| Compound | Symmetry | Theory | Formation energy per atom [eV atom⁻¹] | experiment |
|---|---|---|---|---|
| Ce2RhPt4Si3 | P4/nmm | r2SCAN meta-GGA | -1.17 | - |
| sodium ditungstate | C2/m | DFT (PBE) | -2.17 | Na2W2O7 (Cmce): formation enthalpy = -574.8 kcal/mol, or -2.266 eV/atom (298 K) |
| Cs₃Hg₄F₁₂ | P4/mmm | r2SCAN meta-GGA | -2.00 | - |
| HgReCl₆ | P312 | r²SCAN+rVV10 | -0.89 | - |